Computed values

compound; case; method; remark; adsorption-induced deformation energy of the surface [eV]; E(adsorbate in adsorbed geometry) − E(relaxed free adsorbate) [eV]; ΔE_int of the deformed adsorbate and slab [eV]; ΔEc,nl on adsorption (nonlocal dispersion term) [eV]
hexafluorobutadiene adsorbed on GaN(0001), with OH on three in four of the top Ga atoms and H2O on the rest; coverage 0.95 per nm², intact; r2SCAN+rVV10; "the slab has an unscreened polarization field; the surface is metastable, as it has a lower form; at best metastable, as a reacted form is lower in r2SCAN+rVV10"; 0.01; 0.07; -0.59; -0.34